## WSe3 [Im-3, no. 204], under biaxial strain of -3% in the (001) plane, other dimensions fixed
MACE-MPA-0 (machine-learned potential) results
remark: without LO-TO splitting
highest Γ-point phonon frequency: 253 cm-1